VRuCoSi3 (space group R3m), at 12 GPa | DFT (PBEsol) | mean atomic volume: 13 Å3/atom
Ag2H6P2IBr (space group Pm) | r2SCAN meta-GGA | theoretical electronic band gap: 2.8 eV
tetragonal Al₂Se₂Te (space group I4₁md), 4 GPa | r2SCAN meta-GGA | volumetric change: -11.20 %
L10 PdMn (space group P4/mmm), ε = -2.25% along [110], all other strain components zero | r2SCAN meta-GGA | mean NN distance: 2.653 Å | shortest Mn–neighbor distance in the first coordination shell: 2.653 Å | maximum first-shell bond length around manganese: 3.153 Å